| formula | case | functional | remark | ZPE correction to Ea,fwd with ordinary hydrogen (protium) [eV] | ZPE correction to the forward barrier (D) [eV] | zero-point vibrational energy correction to the reverse activation barrier, ordinary hydrogen (¹H) [eV] | ZPE(transition state) − ZPE(final state) for deuterium [eV] | zero-point energy contribution to ΔE of reaction, with hydrogen [eV] | ZPE correction to ΔE_rxn with D in place of H [eV] |
|---|---|---|---|---|---|---|---|---|---|
| threefold-coordinated Ge atom with one dangling bond and three Ge neighbours, near the interface between Al2O3 and Ge(001) | 0.6 Å into the Ge from interface 2, the lower (001) face of Ge against Al2O3, total charge +1, reaction: Ge-H + H in a bond of the channel → bare Ge + H2 | r²SCAN | one path at one site in one model; an end point may not be fully relaxed; more than one step, with one saddle converged; the path dips below its start; the path dips below its end; the reactants have a lower arrangement; only H's modes are counted; not checked against measurements | -0.070 | -0.049 | -0.074 | -0.053 | 0.005 | 0.003 |